| Compound | Space group | Case | Theory | Remark | Result |
|---|---|---|---|---|---|
| HfZrTi6Ge4 | Amm2 | - | HSE06 | - | N(E) within ~0.4 eV of E_F 0.746 states/eV per atom; ΔE_mix vs. I4mm ZrTi3Ge2 and I4mm HfTi3Ge2 0.065 meV atom⁻¹ |
| Hf4TiN4 | I4/m | (001) surface, 6.8 Å film | WC | - | work function φ 2.41 eV |
| Zr5Ta3C4 | Cm | - | r2SCAN+SOC | - | V/N 15.9 Å³/atom |
| La2Pd4ZnAl3 | C222 | - | HSE06 | doubtful: it relaxed to a cell whose proportions differ from the given one's by over 8% | N(E) within ~0.4 eV of E_F 0.462 states/eV per atom |
| Cr3WMo2C6 | P3m1 | - | PBEsol | - | bulk modulus B 370 GPa |
| breyite (calcium metasilicate) | - | point defect Ta_Ca (site 2 of 3), site fraction 1/6 | r²SCAN | - | total magnetic moment per cell 3 μB |
| lead dioxide | C2/m | (001) face, t_film = 8.4 Å | TM | - | ionization potential 7.45 eV |
| NaSO2Br | P21/m | neutral S-on-Br antisite, 30-atom cell | HSE06 | doubtful | computed widest DOS gap near the Fermi level E_F 1.902 eV |
| Cd2Hg3S2Te3 | R3m | (11-20) surface, 8.8 Å film | HSE06 | - | computed direct band gap 1.652 eV |
| Zr3ZnIn2 | P4/mmm | (110) face, t_film = 4.4 Å | MACE-MPA-0 (machine-learned potential) | - | surface energy 1.25 J m-2 |
| Ga4BP4Sb | R3m | (11-20) surface, 3.8 Å film | LDA | - | ionization potential 5.48 eV |
| Li2TlI3 | P-4m2 | neutral Tl vacancy, 48-atom cell | r²SCAN | - | total magnetic moment per cell 0.997 μB; max. atomic spin moment m_s 0.049 μB |
| SnSiGe2 | Pmc21 | neutral Ge vacancy (site 1 of 2), 32-atom cell | HSE06 | - | max. atomic spin moment m_s 0.139 μB |
| InAl3N3As | Pm | Ge substituting for As, 1 in 4 | r²SCAN | - | N(E) within ~0.4 eV of E_F 0.128 states/eV per atom |
| Al5S6 | C2/m | - | LAK | - | N(E) within ~0.4 eV of E_F 0.224 states/eV per atom |
| Ti4AgZn | - | film with its surfaces parallel to the (110) planes, thickness ≈ 8 Å, Li substituted for the outermost Ag | PBEsol | - | net magnetization 0.35 μ_B/atom |